DFT results

[PBEsol] Ru [P63/mmc], kink in the close-packed steps (A and B in turn) on the (0001) surface, unreconstructed, from the vicinal (-1 3 -2 18) surface with kinks 6.7 Å apart and terraces 8.4 Å wide, mean of the A and B steps, mean over the Ru atoms with 7 neighbours within 3.15 Å: displacement u_⊥ from the bulk lattice site (normal to the vicinal plane, positive outwards) = -0.15 Å, mean bond strain with respect to the bulk crystal = -2.6 %, ε_d − E_F (occupied states only) = -2.58 eV
[PBEsol] Ir [No. 225], surface step with line direction [011] on the (100) plane, unreconstructed monolayer-high step modeled by a (7 -1 1) vicinal slab with 9.5 Å terraces, site-averaged over Ir having 8 neighbors within a radius of 3.25 Å: displacement u_⊥ from the bulk lattice site (normal to the vicinal plane, positive outwards) = -0.11 Å, mean bond strain with respect to the bulk crystal = -1.6 %, ε_d − E_F (occupied states only) = -2.98 eV
[r2SCAN] Si3N4 [P63/m], (10-11) surface, β-Si3N4-type structure, 15.9 Å slab, relaxed in the 1×1 cell, cut between atomic planes 0.26 Å apart, with N outermost on both sides, for the N atom 1.05 Å below the outermost atom (remark: may depend on the slab's thickness): outward relaxation relative to the bulk-terminated position = -0.06 Å, in-plane shift Δr_∥ from the bulk lattice site = 0.40 Å, QTAIM atomic charge = -2.21 e, nearest N–Si separation = 1.651 Å
[PBEsol] AlNi [No. 221], surface step running in the [010] direction on the (100) facet with aluminum termination, 1 ML step without reconstruction, from vicinal (201) (w_terrace = 5.7 Å), 2nd most stable step-edge termination at mid-range μ in PBEsol, CN_min = 6 (Al), ΔN_Al = +0.5 per period referenced to bulk and terraces, at the 12-coordinate Al site, neighbour cutoff 2.98 Å: displacement u_⊥ from the bulk lattice site (normal to the vicinal plane, positive outwards) = 0.00 Å, mean bond strain with respect to the bulk crystal = -0.1 %
[PBEsol] Cu [No. 225], surface step with line direction [001] on the (110) plane, unreconstructed monatomic step, vicinal (210) surface, terrace width 3.8 Å, Cu atom with coordination number 11 (cutoff 3.03 Å): displacement u_⊥ from the bulk lattice site (normal to the vicinal plane, positive outwards) = 0.04 Å, mean bond strain with respect to the bulk crystal = -0.4 %, ε_d − E_F (occupied states only) = -2.82 eV
[PBEsol] Mo [No. 229], surface step with line direction [1-10] on the (110) plane, unreconstructed monatomic step, vicinal (9 9 -2) surface, terrace width 14.1 Å, Mo atom with coordination number 11 (cutoff 3.25 Å): displacement u_⊥ from the bulk lattice site (normal to the vicinal plane, positive outwards) = 0.01 Å, mean bond strain with respect to the bulk crystal = -0.6 %, ε_d − E_F (occupied states only) = -2.50 eV
[PBEsol] ScAl3, close-packed A-step edge (square microfacet) on the (111) face, L12 structure, unreconstructed, one layer high, from the vicinal (223) surface with terraces 11.6 Å wide, lowest-energy edge termination in PBEsol at midway chemical potentials, whose least coordinated atom is Sc with 7 neighbours, with 0.33 more Sc atoms per period than the crystal and its terraces would have, for the Al atom with 7 neighbours within 3.46 Å: displacement u_⊥ from the bulk lattice site (normal to the vicinal plane, positive outwards) = 0.00 Å, mean bond strain with respect to the bulk crystal = -1.6 %
[PBEsol] CoSi2, B step (close-packed, with a triangular microfacet) on the (111) surface, fluorite structure, unreconstructed, terrace ending in a whole Si-Co-Si layer, one layer high, from the vicinal (331) surface with terraces 7.6 Å wide, third lowest-energy edge termination in PBEsol at midway chemical potentials, whose least coordinated atom is Co with 4 neighbours, with 1 fewer Si atom per period than the crystal and its terraces would have, for the Co atom with 4 neighbours within 2.76 Å: displacement u_⊥ from the bulk lattice site (normal to the vicinal plane, positive outwards) = -0.10 Å, mean bond strain with respect to the bulk crystal = -3.4 %, ε_d − E_F (occupied states only) = -1.68 eV
[PBEsol] Al [Fm-3m], B step (close-packed, with a triangular microfacet) on the (111) surface, unreconstructed, one layer high, from the vicinal (331) surface with terraces 5.7 Å wide, for the Al atom with 11 neighbours within 3.41 Å: displacement u_⊥ from the bulk lattice site (normal to the vicinal plane, positive outwards) = 0.07 Å, mean bond strain with respect to the bulk crystal = -0.1 %
[r2SCAN] AlRu [No. 221], (310) slab, slab thickness 16.0 Å, 1×1 surface unit cell, geometry optimized, interplanar distance at the cut 0.94 Å, mixed Ru/Al termination on both faces, Al at depth 0.84 Å from the uppermost atom (remark: r2SCAN probably overstates the clean faces' magnetism): outward relaxation relative to the bulk-terminated position = -0.05 Å, in-plane shift Δr_∥ from the bulk lattice site = 0.05 Å, QTAIM atomic charge = 1.76 e, nearest Al–Ru separation = 2.538 Å, atomic magnetic moment = 0.03 Bohr magnetons
[r2SCAN] NaCl [Fm-3m], (211) surface, 16.0 Å slab, relaxed in the 1×1 cell, cut between atomic planes 1.14 Å apart, with Na and Cl outermost on both sides, for the Cl atom 1.82 Å below the outermost atom: outward relaxation relative to the bulk-terminated position = 0.09 Å, in-plane shift Δr_∥ from the bulk lattice site = 0.10 Å, QTAIM atomic charge = -0.88 e, nearest Cl–Na separation = 2.747 Å
[r2SCAN] CdTe [F-43m], (110) surface, 18.5 Å slab, relaxed in the 1×1 cell, cut between atomic planes 2.32 Å apart, with Cd and Te outermost on both sides, for the Cd atom 2.41 Å below the outermost atom: outward relaxation relative to the bulk-terminated position = 0.12 Å, in-plane shift Δr_∥ from the bulk lattice site = 0.03 Å, QTAIM atomic charge = 0.59 e, nearest Cd–Te separation = 2.812 Å
[r2SCAN] LiF [No. 225], (110) slab, 15.5 Å slab model cleaved across an interlayer gap of 1.41 Å, relaxed with (1×1) periodicity, each face ending in Li and F, Li atom 0.11 Å deeper than the atom nearest the vacuum: outward relaxation relative to the bulk-terminated position = -0.15 Å, in-plane shift Δr_∥ from the bulk lattice site = 0.00 Å, QTAIM atomic charge = 0.92 e, nearest Li–F separation = 1.88 Å
[r2SCAN] NbLiO3 [No. 161], (01-12) slab, LiNbO3-type structure, 18.7 Å slab, relaxed in the 1×1 cell, cut between atomic planes 0.98 Å apart, with Li outermost on one side and O on the other, on the side cut with O outermost, for the outermost O atom (remark: may depend on the slab's thickness): outward relaxation relative to the bulk-terminated position = 0.15 Å, in-plane shift Δr_∥ from the bulk lattice site = 0.23 Å, QTAIM atomic charge = -1.15 e, nearest O–Nb separation = 1.874 Å
[PBEsol] NiSi2, open ledge with line direction [11-2] on the (111)-oriented surface, fluorite structure, unreconstructed, terrace ending in a whole Si-Ni-Si layer, one layer high, from the vicinal (021) surface with terraces 3.8 Å wide, second lowest-energy edge termination in PBEsol at midway chemical potentials, whose least coordinated atom is Ni with 4 neighbours, with 1 fewer Si atom per period than the crystal and its terraces would have, mean over the Si atoms with 7 neighbours within 2.80 Å: displacement u_⊥ from the bulk lattice site (normal to the vicinal plane, positive outwards) = -0.08 Å, mean bond strain with respect to the bulk crystal = -0.8 %
[r2SCAN] SiC [P63mc], (10-11) surface, 4H polytype, 15.5 Å slab, relaxed in the 1×1 cell, cut between atomic planes 0.48 Å apart, with Si outermost on one side and C on the other, on the side cut with Si outermost, for the Si atom 1.05 Å below the outermost atom (remark: may depend on the slab's thickness): outward relaxation relative to the bulk-terminated position = 0.17 Å, in-plane shift Δr_∥ from the bulk lattice site = 0.07 Å, QTAIM atomic charge = 2.78 e, nearest Si–C separation = 1.822 Å, atomic magnetic moment = 0.00 Bohr magnetons